{"compound": "zinc cyanamide (110) surface", "space_group": "I4̄2d, tetragonal", "method": "r2SCAN+rVV10", "surface energy per unit area [J/m²]": 0.53}
{"compound": "Si2BAs", "space_group": "I-42d", "system": "(110) surface", "method": "r2SCAN+rVV10", "surface energy per unit area [J/m²]": 1.84}